Simulation summary

With r2SCAN+rVV10, we obtain for Ag₂ScInSe₄ (I4̄) an rms vibrational amplitude of silver in the c direction at 298 K of 0.238 angstrom, a √⟨u_⊥c²⟩ of Ag at 298 K of 0.242 angstrom, an rms vibrational amplitude of scandium in the c direction at 298 K of 0.138 angstrom, a √⟨u_⊥c²⟩ of Sc at 298 K of 0.150 angstrom, an rms vibrational amplitude of indium in the c direction at 298 K of 0.155 angstrom and a √⟨u_⊥c²⟩ of In at 298 K of 0.156 angstrom.

Calculations on Mg₃NF₃ (Pm3̄m) with r2SCAN (remark: without LO-TO splitting) yield a highest Γ-point phonon frequency of 598 cm-1.

Calculations on InAlO2 (R-3m) with HSE06+SOC yield a Seebeck coefficient S of the undoped material at 300 K of 207 μV/K, a Seebeck coefficient S of the undoped material at 600 K of 137 μV/K and a Seebeck coefficient S of the undoped material at 900 K of 96 μV/K.

With r2SCAN, we obtain for titanium monoarsenide (TiAs) (P6₃/mmc) a mean coefficient of linear thermal expansion at 1000 K of 10.9 ×10⁻⁶ K⁻¹ and a mean coefficient of linear thermal expansion at 1300 K of 11.1 ×10⁻⁶ K⁻¹.